compound  system  theory  remark  result
MoCl₅* → MoCl₄* + Cl* on Mo(110) precovered with 5.3 NH/nm²  1.12 nm² cell  harmonic transition-state theory on RPBE//rev-vdW-DF2  the layer rearranges into a higher form than its reference, and a lower one may exist; an adsorbed state may be short-lived; it may split as it lands; may be too fast, as any rise to the separated fragments isn't counted; further bonds break past the saddle  log10 of the forward rate constant in s⁻¹ (200 °C) 11.4; log10 of the forward rate constant in s⁻¹ (300 °C) 11.6; log10 of the forward rate constant in s⁻¹ (400 °C) 11.8
the reaction Ru(CH3)Cl3* + H* → RuCl3* + CH4* on Ru(0001)  -  harmonic transition-state theory on rev-vdW-DF2  this method missed its lab check on barriers; the saddle is only one stage's, and another may be higher; DFT didn't follow the whole path  log10 of the forward rate constant in s⁻¹ (200 °C, per site at unit coverages) 5.9; log10 of the forward rate constant in s⁻¹ (300 °C, per site at unit coverages) 7.2; log10 of the forward rate constant in s⁻¹ (400 °C, per site at unit coverages) 8.2; log10 of the backward rate constant in s⁻¹ (300 °C, per site at unit coverages) 9.0